Simulation summary

Compound & Space group & Case & Method & Remark & Lattice thermal conductivity at 300 K (with only the defect's mass change) [W/(m K)] \\
\hline
wurtzite AlN & P63mc & Si on N's site, charge +1, 2 unpaired electrons, no free-carrier scattering, 1e20 defects/cm³, averaged over directions & PBEsol (partly with r2SCAN force constants) + T-matrix and Boltzmann transport & the same calculation in r2SCAN missed its lab check on dopants that give free carriers; leaves out scattering by the defect's spin or reorientation; from a small supercell, whose images affect the defect strongly; sensitive to a small gap between the defect's levels & 278 \\
4H-SiC & - & C-site Al (AlC), Al_C(h) in 4H, charge state +3, 2 unpaired e⁻, off-center, interstitial–vacancy-pair-like, phonon scattering by free carriers omitted, N = 1×10^20 cm^-3, orientationally averaged & PBEsol (partly with r2SCAN force constants) + T-matrix and Boltzmann transport & the same calculation in r2SCAN missed its lab check on dopants that give free carriers; leaves out scattering by the defect's spin or reorientation; from a small supercell, whose images affect the defect strongly & 370 \\